fluorite TiO2 (Fm-3m) | Buckingham (force field) | energy relative to the P6422 structure: -324.2 meV/atom
stishovite (SiO2) (P42/mnm) | r2SCAN meta-GGA | energy relative to the P6422 structure: 132.4 meV/atom